crystal	symmetry	case	functional	remark	result
cesium fluoroborate (CsBF4)	Pnma	(0 0 1) slab, 11.5 Å thick	PET-MAD-S 1.6+D3(BJ) (machine-learned potential)	-	surface energy γ 0.19 J m⁻²
Sr3VN3	Cmcm	neutral N vacancy (Vac_{N}) (site 1 of 2), supercell of 28 atoms	HSE	-	average outward relaxation of the first-neighbor shell around the defect 0.217 Å; largest host-atom relaxation distance 0.217 Å
LaAgSeTe	P21/c	neutral Te-on-Se antisite, 32-atom cell, from the pure elements	r2SCAN-L	doubtful: it includes the strain energy of another functional's geometry	formation energy 0.90 eV
Hf6GeAs2	P-62m	(10-10) slab, 12.4 Å thick	GGA-PBEsol	-	surface energy γ 1.83 J m⁻²
Ba2ZnGa4Si3	P-4m2	neutral Si vacancy (4-fold site), 30-atom cell, from the pure elements	WC	doubtful: it includes the strain energy of another functional's geometry	formation energy 0.20 eV
SrYGa4	I-4m2	(1 0 0) slab, 8.4 Å thick	GGA-PBEsol	-	average DOS within approximately ±0.2 eV of the Fermi level 0.585 states/eV per atom
hafnium germanate (HfGeO4)	C2/c	Bi replacing Hf (Bi_{Hf}), sublattice concentration 1/4	mBJ	-	computed largest energy gap near the Fermi level 4.163 eV; computed energy of the lowest unoccupied state relative to the highest occupied state 0.081 eV
CaOCl	C2/m	sheet, 3 layers	r2SCAN+D3(BJ)	-	E_vac − E_CBM 4.20 eV
Sc4Zn3Al	R-3m	neutral Sc vacancy (V_{Sc}) (14-fold site), supercell of 32 atoms	vdW-DF-C09	-	average DOS within approximately ±0.4 eV of the Fermi level 0.786 states/eV per atom
Ca2ZnO3	Immm	neutral O vacancy (V_{O}) (site 1 of 2), 30-atom host supercell, chemical potentials taken from the elemental phases	SevenNet-l3i5 (machine-learned potential)	-	formation energy 5.35 eV
GaBNP	Pmc2_1	Al replacing B (Al_{B}), sublattice concentration 1/8	r²SCAN	-	lattice parameter a 3.275 Å; b lattice parameter 5.717 Å; c lattice constant 5.207 Å; average distance from the dopant site to its 2 nearest neighbors 1.883 Å; volume change per atom 3.186 %
Al2Ge2O7	C2/c	(0 0 1) slab, 9.1 Å thick	SCAN	-	computed energy gap 4.03 eV
V7Si	I4/mmm	(100) surface, 8.4 Å film	HSE	-	vacuum work function 4.63 eV
Mn3AuN	Pm-3m	neutral N vacancy (V_{N}), supercell of 35 atoms	HSE	not the ground state	net spin magnetic moment per cell 81.06 Bohr magnetons; largest local spin magnetic moment μ_spin 3.890 Bohr magnetons
Ir5InAl4	P4/mmm	Tl replacing In (Tl_{In}), sublattice concentration 1/4	r²SCAN	-	lattice parameter a 2.983 Å; c lattice constant 15.92 Å; average distance from the dopant site to its 12 nearest neighbors 2.927 Å; volume change per atom 0.419 %
SnSb2Te4	R-3m	Ga replacing Sn (Ga_{Sn}), dopant: Ga, 25%	mBEEF	-	computed largest energy gap near the Fermi level 0.247 eV; computed energy of the lowest unoccupied state relative to the highest occupied state 0.000 eV